DFT results

compound, symmetry, system, experimental value, functional, remark, highest zone-center phonon [cm-1]
BaSr2TiCrO8, R3m, -, -, PET-OMAD-S (machine-learned potential), without LO-TO splitting, 955
NbTaSi4, F222, -, -, PET-OMat-S (machine-learned potential), without LO-TO splitting, 412
Al2AsP, P3m1, -, -, GGA-PBE, without LO-TO splitting, 405
C, Fd-3m, +3% biaxial strain in the (001) plane, "unstrained C (diamond, Fd-3m): highest zone-centre phonon = 1332 cm⁻¹ (single crystal, T2g, Raman)", CHGNet 0.3.0+D3(BJ) (machine-learned potential), without LO-TO splitting, 1090
GaS, -, "sheet, +3.6% biaxial strain in its plane", -, PET-OMat-S (machine-learned potential), without LO-TO splitting, 322
Fe2CoCu, Pmmm, -, -, MACE-MPA-0 (machine-learned potential), without LO-TO splitting, 231
Ni2RhCo, Fm-3m, -, -, SevenNet-0 (machine-learned potential), without LO-TO splitting, 237
corderoite (Hg3S2Cl2), -, at 2 GPa, -, r²SCAN, without LO-TO splitting, 314